Calculations on CoGe (space group P63/mcm, hexagonal) (without spin polarization) with DFT (r2SCAN) yield a mean atomic volume of 13.5 Å³ per atom.
Calculations on V_N⁰ in Li17N17Zr9 (space group Cm, monoclinic) (N-rich chemical potentials) with DFT (r2SCAN) yield a defect formation enthalpy ΔH_f of 4.19 eV.
Calculations on a Bi2CaO6(0001) slab (space group P-31m, trigonal) (on: anion) with DFT (r2SCAN) yield a H adsorption energy at an anion site of -1.09 eV.
With hybrid DFT (HSE06), we obtain for Mg2Sc2Sn2O9 (space group Pbcn) a mean atomic volume of 11.5 Å³ per atom.